First-principles data

When the reaction Ga (adatom) + Al (top layer) → Ga (top layer) + Al (adatom) (incorporation of an adatom) on AlN(101̄0) surface without adsorbates (lateral cell area of 1.23 nm²) is calculated with r2SCAN+rVV10, the mean length of the Ga atom's bonds to the host (as an adatom) is 2.79 Å and the mean length of the Ga atom's bonds to the host (in the top layer) is 2.15 Å.

When a neutral Ga atom on Si's site in chlorine-terminated Si(001)-2×1 surface (lateral cell area of 2.36 nm²) is calculated with r2SCAN+rVV10, the mean length of the Ga atom's bonds to the host (in the top atomic layer) is 2.47 Å, the mean length of the Ga atom's bonds to the host (in the second atomic layer) is 2.41 Å, the mean length of the Ga atom's bonds to the host (in the third atomic layer (between the dimer rows)) is 2.41 Å, the mean length of the Ga atom's bonds to the host (in the third atomic layer (under a dimer row)) is 2.39 Å, the mean length of the Ga atom's bonds to the host (in the fourth atomic layer (between the dimer rows)) is 2.40 Å and the mean length of the Ga atom's bonds to the host (in the fourth atomic layer (under a dimer row)) is 2.37 Å.

When a neutral Ga atom on In's site in bare InN(0001)-2×2 surface with In adatoms (lateral cell area of 1.30 nm²) is calculated with r2SCAN+rVV10, the mean length of the Ga atom's bonds to the host (in the top atomic layer (a site that bears an adatom)) is 1.90 Å and the mean length of the Ga atom's bonds to the host (in the fifth atomic layer) is 1.98 Å.

When the reaction Ga (adatom) + Ge (top layer) → Ga (top layer) + Ge (adatom) (incorporation of an adatom) on clean Si(001)-2×1, with its top layer of Ge (2.36 nm² cell) is calculated with r2SCAN+rVV10, the mean length of the Ga atom's bonds to the host (as an adatom) is 2.56 Å and the mean length of the Ga atom's bonds to the host (in the top layer) is 2.40 Å.